DFT results

At the r²SCAN level, HfZrB in P2/m (+0.8% biaxial strain in the (001) plane) shows a first-shell Zr bond distance (max.) of 3.277 Å and a strain perpendicular to the (001) plane of -0.422 %.
At the r2SCAN+D3(BJ) level, HfZr₂S₂Te₄ in Cm (-1.2% biaxial strain in the (001) plane) shows a first-shell Zr bond distance (max.) of 2.905 Å and a strain perpendicular to the (001) plane of 0.689 %.
According to r²SCAN, Zr3Ga4 in Immm (+0.5% biaxial strain in the (001) plane) has a first-shell Zr bond distance (max.) of 3.243 Å and a strain perpendicular to the (001) plane of -0.218 %.
According to r²SCAN, Ba₂YZrO₆ in C2/m (at 20 GPa) has a first-shell Zr bond distance (max.) of 2.037 Å and a ΔV/V of -11.88 %.
At the r²SCAN level, HfZrCdC in Amm2 shows a first-shell Zr bond distance (max.) of 2.331 Å.
At the HSE level, Ba₂HfZrF₁₂ in C222 (+0.5% biaxial strain in the (100) plane) shows a first-shell Zr bond distance (max.) of 2.233 Å and a strain perpendicular to the (100) plane of -0.222 %.
At the HSE level, orthorhombic CaZrO3 in Pnma (+0.8% biaxial strain in the (010) plane) shows a first-shell Zr bond distance (max.) of 2.110 Å and a strain perpendicular to the (010) plane of -0.460 %.
At the r²SCAN level, Hf5ZrSn2Ge in Amm2 shows a first-shell Zr bond distance (max.) of 3.338 Å.